Simulation summary

Sb2 Se2 Te1, two-dimensional crystal, +4.5% equibiaxial in-plane strain by PBE => average nearest-neighbor distance 2.974 Å, vertical distance between the top and bottom atoms 6.680 Å, shortest Sb–neighbor distance in the first coordination shell 2.873 Å, maximum first-shell Sb–neighbour separation r<sub>max</sub> 3.080 Å
Al1 In1 P1 Sb1 (No. 156), lattice fixed to that of InAlAsSb by PBEsol => bulk modulus B<sub>0</sub> 46 GPa